GaMe3 adsorbed on GaAs(110), with one OH on each top Ga and one H on each top As, coverage 0.74 per nm², intact by r²SCAN+rVV10 (remark: the surface is metastable, as it has a lower form; at best metastable, as a reacted form is lower in r2SCAN+rVV10) => shortest Ga_ads–O_surf bond distance 2.09 angstrom, largest Δr(Ga–C) upon adsorption 0.029 angstrom